Computed values

When N trapped at a vacancy of W in WC (space group P-6m2, #187) (N adjacent to 5 W and 1 C, with off-site displacement of host C) is calculated with r2SCAN meta-GGA, the energy quantum of the softest of the three localised nitrogen vibrations with the host held fixed is 67 meV, the intermediate ħω of the three localized N modes in a rigid host lattice is 69 meV and the ħω_max of the three N modes (fixed host) is 71 meV.